Calculated properties

| compound | symmetry | theory | result |
|---|---|---|---|
| RbTl5Cl6 | C2/m | r²SCAN+rVV10 | C11 33.6 GPa; C12 15.2 GPa; C13 22.2 GPa; C22 33.7 GPa; C23 22.3 GPa; C33 26.7 GPa |
| Rh3Pt3Sn2 | Pmmm | r²SCAN | tin electric field gradient (Vzz) 2.64 ×10²¹ V/m²; Sn-site field-gradient asymmetry parameter 0.93 |
| TiVSe3 | R-3 | r²SCAN | Bader volume averaged over Ti sites 9.8 Å^3; Bader volume averaged over V sites 11.2 Å^3; Bader volume averaged over Se sites 27.4 Å^3 |
| Eu3Rh8B6 | Fmmm | r²SCAN | colour parameter L* 75; CIELAB red-green coordinate a* 1; CIELAB yellow-blue coordinate b* 3; chroma (C*ab) 3 |
| ScRu3C | Pm-3m | r²SCAN | Sc 3d PDOS at EF (states/eV/Sc atom) 0.28; Ru 4d PDOS at EF (states/eV/Ru atom) 0.56; C 2p PDOS at EF (states/eV/C atom) 0.041 |
| TlAg2AsS4 | I222 | r²SCAN | calculated band gap 0.95 eV |
| Sr2GdMoO6 | P21/c | r²SCAN+U | conduction-band effective mass 1.80 m₀ |
| CsMgScS3 | Cmcm | r²SCAN+rVV10 | hole effective mass along c 1.5 m₀; mh* along a 1.7 m₀; b-axis hole mass mh,b 2.7 m₀ |
| ZnCo2Se4 | Fd-3m | r²SCAN | Zn 3d orbital occupancy per atom 10; occupied Zn 3d band centre relative to the VBM -7.31 eV; Co 3d orbital occupancy per atom 7.7; occupied Co 3d band centre relative to the VBM -1.77 eV; Se 4p orbital occupancy per atom 4.6; occupied Se 4p band centre relative to the VBM -3.55 eV |
| La2Pt3CuSi4 | P-4m2 | r²SCAN | colour parameter L* 72; CIELAB red-green coordinate a* 2; CIELAB yellow-blue coordinate b* 4; chroma (C*ab) 4 |
| SrMg6Ga4 | P-6m2 | r²SCAN | real part of the dielectric function at 633 nm -5.1; optical dielectric constant (imaginary part, 633 nm) 36 |
| C16H16ClNO3 | P2_1 | r²SCAN+rVV10 | formation enthalpy -0.15 eV atom⁻¹ |